Calculated properties

| Compound | Symmetry | System | Method | Shear modulus [GPa] | Young's modulus [GPa] |
|---|---|---|---|---|---|
| SrCaTi2O6 | Cmcm | - | DFT (r2SCAN) | 110 | 276 |
| Co5Ni3 | Im-3m | - | DFT (r2SCAN) | 64 | 172 |
| Zr2TaFe6 | P-3m1, No. 164 | - | DFT-PBEsol | 79 | 209 |
| MnTiO(PO4) | C2/c, No. 15 | - | r2SCAN+U | 70 | 182 |
| Nb4CrMn2Be6 | R-3m, No. 166 | - | DFT (r2SCAN) | 95 | 232 |
| Ni3MnO6 | R3, No. 146 | - | r2SCAN+U | 108 | 276 |
| Cr5PdGa6 | Immm, No. 71 | - | DFT (r2SCAN) | 36 | 96 |
| Rh4CdZn4 | I4mm, No. 107 | - | DFT (r2SCAN) | 67 | 176 |
| BaCaBe4P4 | Cmmm | - | DFT (r2SCAN) | 41 | 104 |
| RaTl2GePo4 | P-421c | - | DFT (r2SCAN) | 9 | 23 |
| RuSbO4 | I4_1md, No. 109 | - | DFT (r2SCAN) | 102 | 266 |
| Mg2FeO3(OH)2 | P6_3/mmc, No. 194 | - | r2SCAN+rVV10 | 54 | 136 |
| Ag2InI5 | C2, No. 5 | - | DFT (r2SCAN) | 5 | 12 |
| FeIr | P6_3/mmc, No. 194 | - | DFT (r2SCAN) | 120 | 312 |
| TiGe2O6 | Pnnm | - | r2SCAN+U | 138 | 349 |
| Rb2GeF6 | P63mc | - | DFT (r2SCAN) | 12 | 32 |
| Ru3O8 | P21/c | - | r2SCAN+U | 94 | 228 |
| Hg3AsSe4Br | P6_3mc, No. 186 | - | r2SCAN+rVV10 | 15 | 38 |
| LiMnSe2 | P-31m, No. 162 | - | DFT (r2SCAN) | 29 | 74 |
| Hf2Co3Al | P-3m1 | - | DFT (r2SCAN) | 96 | 243 |
| LiBa3RuNb4O15 | P-1 | - | DFT (r2SCAN) | 69 | 172 |
| PtV4N3 | P6_3/mmc, No. 194 | non-spin-polarized | DFT (r2SCAN) | 130 | 342 |
| Cs2CoO3 | Cmcm, No. 63 | - | DFT (r2SCAN) | 14 | 36 |
| ordered In0.125Ga0.875As | F-43m, No. 216 | - | DFT (r2SCAN) | 44 | 109 |